We ran r²SCAN on Y3HfRh4 (space group P4/mmm) and found that its imaginary part of the interband dielectric function at 0.5 eV is 75, its imaginary part of the interband dielectric function at 0.75 eV is 37, its imaginary part of the interband dielectric function at 1 eV is 26, its imaginary part of the interband dielectric function at 1.25 eV is 20, its imaginary part of the interband dielectric function at 1.5 eV is 15 and its imaginary part of the interband dielectric function at 2 eV is 9.1.

We ran r²SCAN+rVV10 on TlI3 (space group Pnma) and found that its average atomic basin volume of thallium from Bader analysis is 32.4 Å³ and its average atomic basin volume of iodine from Bader analysis is 41.7 Å³.

We ran r²SCAN+U on Na$_{2}$CuMnF$_{8}$ (space group #12) and found that its band gap pressure coefficient is 10.8 meV/GPa, its calculated hydrostatic deformation potential of the gap (dE_g/dlnV) is -0.47 eV, its calculated rate of change of the minimum vertical gap with the natural logarithm of volume is -0.47 eV, its relative change in magnetic moment per unit volumetric strain, (dM/M)/(dV/V) is 0.12 and its bulk modulus B is 43.2 GPa.

When Sc$_{2}$V$_{4}$Cu$_{3}$C$_{3}$ (space group #15) is calculated with r²SCAN, the calculated electronic band gap is 0.00 eV.

When Ba$_{2}$PdAu$_{3}$In$_{4}$ (space group #115) is calculated with r²SCAN, the closest Au–In contact distance is 2.73 Å, the closest Pd–In contact distance is 2.73 Å and the closest Ba–Pd contact distance is 3.60 Å.

When MgB4O5(OH)4·7H2O (space group P-1) is calculated with r²SCAN+rVV10 shifted to the HSE06 gap, the energy at which direct absorption first reaches 1 per micrometre is 7.88 eV, the calculated onset–gap separation (E$_{onset}$ − E$_{gap}$) is 0.73 eV, the energy at which direct absorption first reaches 10 per micrometre is 9.15 eV, the direct absorption coefficient at 589 nm is 0.00 per μm and the ideal solar cell efficiency for a 0.5 μm thick absorber with direct absorption only is 0.0 %.

When Mn$_{2}$BrCl$_{3}$ (space group #12) is calculated with HSE06, the calculated electronic band gap is 4.28 eV.

When Y8Ge5Bi (space group I-4) is calculated with r²SCAN, the avg. Bader charge (Y) is 1.59 e, the avg. Bader charge (Ge) is -2.18 e and the avg. Bader charge (Bi) is -1.80 e.

When Li$_{6}$Au$_{5}$Zn (space group #12) is calculated with r²SCAN, the mean atomic volume is 14.8 Å³/atom.

When C10H7F3N2O2 (space group P21) is calculated with r²SCAN+rVV10 shifted to the HSE06 gap, the n$_{∞}$ is 1.64, the ion-clamped dielectric constant is 2.70, the index of refraction n for 589 nm light is 1.67, the zero-frequency electronic birefringence Δn(0) is 0.281, the birefringence (λ = 589 nm) is 0.308 and the Abbe number V$_{d}$ is 31.

We ran r²SCAN on Ba2PdAu (space group P21/m) and found that its resistivity–mean free path product along the worst axis is 26.0 ×10⁻¹⁶ Ω m².

We ran r²SCAN on VNi$_{3}$Rh (space group #8) and found that its mean atomic volume is 11.6 Å³/atom.

We ran r²SCAN on ZrCoNi$_{2}$ (space group #123) and found that its Co quadrupolar coupling constant C$_{Q}$ (absolute value) is 9.89 MHz, its maximum cobalt nuclear quadrupole resonance (NQR) frequency is 2.12 MHz, its principal component of the electric field gradient at the nickel site is -1.67 ×10²¹ V/m², its Ni quadrupolar asymmetry parameter η$_{Q}$ is 0.68, its Ni quadrupolar coupling constant C$_{Q}$ (absolute value) is 6.54 MHz and its maximum nickel nuclear quadrupole resonance (NQR) frequency is 3.51 MHz.

When AgSnGeO$_{5}$ (space group #15) is calculated with r²SCAN, the E above hull is 62 meV/atom, the cohesive energy (E$_{coh}$) is 4.39 eV atom⁻¹, the density ρ is 6.25 g/cm^3 and the formation energy per atom including spin-orbit coupling is -1.357 eV atom⁻¹.

We ran r²SCAN+rVV10 on C10H14B2CdCl4N2O4 (space group P-1) and found that its average atomic basin volume of chlorine from Bader analysis is 30.4 Å³.

When Ca$_{3}$PCl$_{3}$ (space group #221) is calculated with r²SCAN + spin-orbit coupling, the conduction band spin splitting parameter α$_{c}$ is 0.00 eV Å.

When Tl$_{2}$TeSe$_{4}$ (space group #12) is calculated with r²SCAN+rVV10, the effective mass of electrons is 0.23 m0.

When ScPd$_{2}$Cu (space group #123) is calculated with r²SCAN, the formation energy is -0.71 eV atom⁻¹.

We ran r²SCAN on Zn$_{5}$In (space group #12) and found that its imaginary part of the interband dielectric function at 0.5 eV is 70, its imaginary part of the interband dielectric function at 0.75 eV is 55, its imaginary part of the interband dielectric function at 1 eV is 42, its imaginary part of the interband dielectric function at 1.25 eV is 39, its imaginary part of the interband dielectric function at 1.5 eV is 32 and its imaginary part of the interband dielectric function at 2 eV is 30.

We ran r²SCAN+rVV10 on Sr$_{2}$Pd$_{3}$Bi$_{4}$ (space group #69) and found that its unscreened plasma frequency is 2.93 eV, its root-mean-square Fermi velocity is 4.29 ×10⁵ m/s, its ρλ is 25.9 ×10⁻¹⁶ Ω m², its lowest plasma frequency ω$_{p}$ is 2.68 eV, its maximum Drude plasma frequency is 3.24 eV and its product of resistivity and electron mean free path along the most favourable axis is 22.0 ×10⁻¹⁶ Ω m².

When Tl$_{6}$TeO$_{6}$ (space group #148) is calculated with HSE06, the calculated electronic band gap is 2.53 eV.

When TlPd(SO4)2 (space group P-1) is calculated with r²SCAN, the average atomic basin volume of thallium from Bader analysis is 30.2 Å³, the average atomic basin volume of palladium from Bader analysis is 12.4 Å³, the average atomic basin volume of sulfur from Bader analysis is 3.6 Å³ and the average atomic basin volume of oxygen from Bader analysis is 14.6 Å³.

We ran r²SCAN+U on CoRhNbO$_{6}$ (space group #102) and found that its formation energy is -1.77 eV atom⁻¹.

When Cs$_{2}$Na$_{2}$PuS$_{4}$ (space group #12) is calculated with r²SCAN+rVV10, the principal component of the electric field gradient at the cesium site is -4.59 ×10²¹ V/m², the Cs quadrupolar asymmetry parameter η$_{Q}$ is 0.57, the Cs quadrupolar coupling constant C$_{Q}$ (absolute value) is 0.380 MHz, the maximum cesium nuclear quadrupole resonance (NQR) frequency is 0.079 MHz, the principal component of the electric field gradient at the sodium site is 0.54 ×10²¹ V/m² and the Na quadrupolar asymmetry parameter η$_{Q}$ is 0.06.